Relaxed structures from a DFT study of the gas-phase ligand exchange Rh(acac)(cod) + SiH2Cl2 → RhH(cod) + SiHCl2OC(CH3)(CHC(CH3)(O)); acac: acetylacetonate, cod: 1,5-cyclooctadiene

They can include metastable forms and fragments. Learned potentials proposed many of the starting structures.

An intermediate (13 C, 2 Cl, 21 H, 2 O, 1 Rh and 1 Si atoms, singlet), relaxed in ωB97X-D3(BJ):
40
pbc="F F F"
Rh 0.671 -0.108 0.133
C -1.926 1.002 -3.271
H -2.346 0.429 -4.108
H -1.254 1.779 -3.668
H -2.734 1.513 -2.727
C -1.142 0.14 -2.306
O -0.771 0.721 -1.246
C -0.889 -1.206 -2.648
H -1.277 -1.559 -3.603
C -0.257 -2.152 -1.827
C -0.166 -3.588 -2.284
H -0.747 -3.779 -3.196
H 0.895 -3.819 -2.47
H -0.511 -4.25 -1.476
O 0.279 -1.934 -0.694
C -1.39 -0.047 1.59
H -2.089 -0.444 0.847
C -0.516 -0.915 2.157
H -0.582 -1.966 1.858
C 0.488 -0.598 3.244
H -0.006 -0.65 4.232
H 1.242 -1.398 3.237
C 1.203 0.758 3.098
H 0.609 1.56 3.558
H 2.139 0.714 3.674
C 1.55 1.174 1.671
H 2.618 1.234 1.456
C 0.719 1.923 0.838
H 1.212 2.511 0.055
C -0.688 2.385 1.154
H -1.184 2.578 0.193
H -0.629 3.356 1.679
C -1.553 1.408 1.976
H -2.609 1.687 1.837
H -1.353 1.522 3.05
Cl 3.252 -1.569 -1.939
Si 2.297 0.181 -1.397
H 1.826 -0.819 0.849
H 1.793 0.747 -2.671
Cl 3.826 1.481 -0.856

An intermediate (13 C, 2 Cl, 21 H, 2 O, 1 Rh and 1 Si atoms, singlet), relaxed in ωB97X-D3(BJ):
40
pbc="F F F"
Rh -0.423 0.549 -0.01
C 0.315 0.3 -4.262
H 0.347 -0.52 -4.991
H 1.259 0.865 -4.301
H -0.495 0.996 -4.528
C 0.09 -0.188 -2.85
O 0.129 0.735 -1.97
C -0.134 -1.551 -2.621
H -0.173 -2.202 -3.494
C -0.208 -2.168 -1.351
C -0.358 -3.67 -1.279
H -1.386 -3.888 -0.948
H -0.18 -4.163 -2.244
H 0.328 -4.072 -0.519
O -0.162 -1.577 -0.237
C 1.908 0.19 0.932
H 2.265 -0.484 0.147
C 1.79 1.505 0.624
H 2.092 1.818 -0.381
C 1.373 2.614 1.566
H 2.251 2.961 2.14
H 1.055 3.467 0.949
C 0.234 2.255 2.538
H 0.635 1.777 3.444
H -0.231 3.192 2.879
C -0.869 1.366 1.972
H -1.847 1.844 1.895
C -0.871 -0.028 2.016
H -1.846 -0.526 1.974
C 0.238 -0.907 2.553
H 0.114 -1.897 2.093
H 0.081 -1.043 3.639
C 1.679 -0.414 2.301
H 2.358 -1.273 2.418
H 1.98 0.311 3.07
Cl -3.875 1.778 0.28
Si -2.559 0.515 -0.714
H -0.748 2.047 -0.102
H -2.736 0.846 -2.145
Cl -3.421 -1.36 -0.486
